Simulation summary

GeSe (amorphous), reaction Ge-Se + H2 → Ge-H + H-Se of one molecule with one Ge-Se bond, at one 2.53 Å bond picked for a low transition state, with the attacked Ge bonded to 2 Se and 1 Ge, and the leaving Se to 2 Ge at an angle of 99° to the bond, in the product by r2SCAN+rVV10 (remark: a learned potential made the glass) → distance between the attacked Ge and the leaving Se 3.35 Å, internuclear distance r between the target germanium and the molecule's hydrogen atom that attacks it 1.63 Å, distance between the attacking H of the molecule and the transferred H 2.28 Å, r(leaving Se···transferred H) 1.48 Å